First-principles data

formula; symmetry; system; theory; remark; result; experiment
tetragonal Ta2Co2AlSb; I-42d, No. 122; p-type carriers; r2SCAN+SOC; The undoped crystal's own electrons and holes change the coefficient by 10 μV/K or more up to 10¹⁹ per cm³ at 900 K, and the second set's often at heavier doping and lower temperature too. Those values hang on the gap, and on giving electrons and holes the same relaxation time. HSE06 gives these bands a gap of 1.31 eV; "thermopower at 600 K for a doping level of 1e+18 cm⁻³ 718 uV/K; thermopower at 600 K for a doping level of 1e+19 cm⁻³ 521 uV/K; thermopower at 600 K for a doping level of 1e+20 cm⁻³ 332 uV/K; thermopower at 600 K for a doping level of 1e+21 cm⁻³ 180 uV/K"; -
cubic antiperovskite Mg3AsN; -; -; r2SCAN; -; calculated E_gap 2.08 eV; -
monoclinic AsSeI; P21/c, No. 14; -; r2SCAN+rVV10; -; "As-projected ⟨ω_ph⟩ 147 1/cm; Se-projected ⟨ω_ph⟩ 140 1/cm; I-projected ⟨ω_ph⟩ 74 1/cm"; -
monoclinic thulium pentaphosphide; P21/m, No. 11; electrons as charge carriers; r2SCAN+SOC; The undoped crystal's own electrons and holes change the coefficient by 10 μV/K or more up to 10¹⁹ per cm³ at 600 K and up to 10¹⁹ at 900 K, and the second set's often at heavier doping and lower temperature too. Those values hang on the gap, and on giving electrons and holes the same relaxation time. r2SCAN usually makes a gap too narrow. In the DFT code and without spin-orbit coupling, HSE06 gives these bands a gap of 0.69 eV; "thermopower at 600 K for a doping level of 1e+18 cm⁻³ -198 uV/K; thermopower at 600 K for a doping level of 1e+19 cm⁻³ -302 uV/K; thermopower at 600 K for a doping level of 1e+20 cm⁻³ -140 uV/K; thermopower at 600 K for a doping level of 1e+21 cm⁻³ -42 uV/K"; -
triclinic BiGeF5; P1, No. 1; electrons as charge carriers; HSE06+SOC; -; "thermopower at 600 K for a doping level of 1e+18 cm⁻³ -695 uV/K; thermopower at 600 K for a doping level of 1e+19 cm⁻³ -497 uV/K; thermopower at 600 K for a doping level of 1e+20 cm⁻³ -300 uV/K; thermopower at 600 K for a doping level of 1e+21 cm⁻³ -112 uV/K"; -
stibnite diantimony trisulfide; -; -; r2SCAN+rVV10 and r2SCAN; -; "wavenumber of the most intense Raman band 285 1/cm; area percentage of the strongest Raman peak 16; Raman scattering efficiency S of the strongest mode 13000 ×10⁻⁹ per cm per sr; Raman scattering efficiency integrated over the whole spectrum 80000 ×10⁻⁹ per cm per sr; average electronic contribution to the dielectric constant 11.17"; electronic permittivity = 7.2 (orthorhombic, in the basal plane)
tetragonal BeGeSb2; I-42d, No. 122; T = 300 K; r2SCAN+rVV10; -; "median mean free path Λ of thermal energy carriers 460 nm; v_median of heat-carrying phonons 2.3 km/s; thermal-conductivity-weighted median phonon lifetime 190 ps"; -
orthorhombic MgZn2O3; Imm2, No. 44; -; r2SCAN; signs depend on the cell's orientation; "nonlinear optical coefficient d31 -5.64 pm/V; nonlinear optical coefficient d32 5.18 pm/V; nonlinear optical coefficient d33 -0.35 pm/V"; -